Computed values

PBE+D3(BJ) run on Ga3 Lu1 O6 in No. 8, +2.4% (010) biaxial strain, out-of-plane dimension fixed (remark: doubtful) finished: hole mass (harmonic mean over directions) = 0.954 m_e
PBE+D3(BJ) run on ordered WSe1.25Te0.75 in No. 8, uniaxial strain ε = +1.5% along [001] finished: hole mass (harmonic mean over directions) = 0.970 m_e, energy relative to the unstrained cell = 2.448 meV/atom, uniaxial stress, positive in tension = 2.392 GPa
r²SCAN run on Mg1 O8 Sn1 Ta2 in No. 38 finished: hole mass (harmonic mean over directions) = 1.517 m_e
revPBE run on ordered PbS0.2Te0.8 in No. 139 finished: hole mass (harmonic mean over directions) = 0.131 m_e
PW91 run on Bi2 S1 Te2, nanosheet, uniaxial Δa/a0 = +3.6% at fixed transverse dimensions, with a the shortest lattice vector (remark: doubtful) finished: hole mass (harmonic mean over directions) = 0.266 m_e
r²SCAN+rVV10 run on gallium(II) sulfide in No. 186, sheared by +3.38% between the [1-100] and [11-20] axes finished: hole mass (harmonic mean over directions) = 0.425 m_e
GLLB-SC run on B1 Cu1 S2 in No. 122 finished: hole mass (harmonic mean over directions) = 0.577 m_e
PBEsol run on Mg2SnGeO6 in R3, +1.6% uniaxial strain along [1-100] (remark: doubtful) finished: hole mass (harmonic mean over directions) = 1.899 m_e